Simulation summary

An O atom (bonded to 3 In; 3.95 Å from the defect) at interstitial H (charge -1; as a hydroxyl; nearest metals Ga at 2.5 Å, Zn at 2.5 Å, Ga at 2.9 Å, Zn at 2.9 Å and Zn at 3.2 Å) in a-InGaZnO4 at a low density of 4.75 g/cm³ was studied in r2SCAN (remark: such values missed their lab check; a learned potential made the glass; metals trap two of the electrons, and in HSE06 such forms are almost never as stable as charge +1; includes a lasting rearrangement of the glass), where its quadrupole coupling C_Q of ¹⁷O equals -5.01 MHz and its field-gradient asymmetry η equals 0.81.